Calculated properties

Crystal & Space group & Case & Method & Remark & Result \\
\hline
uncovered (110) face of tungsten & - & F atom (bonded to B, and to W of the surface; one of 3 alike) of intact adsorbed BF3, surface coverage 0.88 nm⁻² & PBEsol ΔSCF on r2SCAN+rVV10 geometries & not checked against measurements & core-level F 1s binding-energy shift (relative to F bonded to B in gaseous BF3, after adding the adsorbate-free surface's work function) -3.74 eV \\
fluorinated monoclinic HfO2(001), with 7.6 bridging F per nm² & - & F atom (in C5HF6O2; bonded to C; F-C 1.33 Å; one of 3 alike) of reacted hexafluoroacetylacetone (enol) (split into C5HF6O2 (on Hf) and H (on O)), coverage 0.95 per nm² & HSE06 ΔSCF on r2SCAN+rVV10 geometries & not checked against measurements; one of several forms of this termination; the surface is metastable, as it has a lower form; other products may be lower & core-level F 1s binding-energy shift (relative to F bonded to C in gaseous Hhfac, F-C 1.35 Å) -0.60 eV \\
monoclinic ZrO2 & - & complex of a substitutional F impurity at the O site and a substitutional Ti impurity at the Zr site, charge +1, on the O site with 3 Zr at 2.05 to 2.16 Å, atom: F with 1 Ti at 2.14 Å, 2 Zr at 2.21 to 2.30 Å and 5 O at 2.48 to 2.75 Å, part of the defect & HSE06 ΔSCF on r2SCAN geometries & such values missed their lab check, which had only other elements & core-level F 1s binding-energy shift (relative to F on O's site at charge +1) -0.47 eV \\
Si(100)-(2×1), with one H on each dimer atom & - & F atom (in C5HCuF6O2; bonded to C; one of 6 alike) of the adsorbed product of the step Si-H* + Cu(hfac)2 → Si-Cu(hfac)* + Hhfac, coverage 0.85 per nm² & PBEsol ΔSCF on r2SCAN+rVV10 geometries & not checked against measurements; the product may have lower forms & core-level F 1s binding-energy shift (relative to F bonded to H in gaseous HF) -1.65 eV \\
clean NiSi(010) slab (Miller indices referred to the Pnma cell with b shortest) & - & F atom (bonded to C; one of 6 alike) of intact adsorbed hexafluoroacetylacetone (enol), surface coverage 0.89 nm⁻² & PBEsol ΔSCF on r2SCAN+rVV10 geometries & not checked against measurements; the thin slab distorts; the surface is metastable, as it has a lower form & core-level F 1s binding-energy shift (relative to F bonded to C in gaseous Hhfac, a mean over 6 such atoms, after adding the adsorbate-free surface's work function) -1.97 eV \\
4H-SiC & P63mc & F on C's site next to Ti on Si's site, 4H polytype, charge -1, on the C site with 4 Si at 1.89 Å and the Si site with 4 C at 1.89 to 1.90 Å, atom: F with 1 Si at 1.60 Å and 1 Ti at 2.04 Å, part of the defect & HSE06 ΔSCF on r2SCAN geometries & such values missed their lab check, which had only other elements & core-level F 1s binding-energy shift (relative to F on C's site at charge +1) -1.52 eV \\
Si0.5Ge0.5(100)-(2×1), with one H on each dimer atom & - & F atom (in C5H3F6O2; bonded to C; one of 6 alike) of reacted hexafluoroacetylacetone (enol) (turned into C5H3F6O2 (with H from the slab, on Si)), coverage 0.82 per nm² & HSE06 ΔSCF on r2SCAN+rVV10 geometries & not checked against measurements; one random arrangement of the alloy; other products may be lower & core-level F 1s binding-energy shift (relative to F bonded to C in gaseous Hhfac, a mean over 6 such atoms) -1.74 eV \\
(101) face of alpha-cristobalite SiO2 with 2.4 O-bound trimethylsilyl groups and 2.4 OH groups per square nanometre & - & F atom (bonded to Si of the surface) of reacted SF4 (split into CH3F3S (with CH3 from the slab, with no bond to the surface) and F (on Si)), surface coverage 0.61 nm⁻² & r2SCAN ΔSCF on r2SCAN+rVV10 geometries & not checked against measurements; one of several forms of this termination; other products may be lower & core-level F 1s binding-energy shift (relative to F bonded to S in gaseous SF4, a mean over 4 such atoms) -2.83 eV; initial-state part of the F 1s shift (relative to F bonded to S in gaseous SF4, a mean over 4 such atoms) -2.15 eV; final-state (screening) part of the F 1s shift (relative to F bonded to S in gaseous SF4, a mean over 4 such atoms) -0.68 eV \\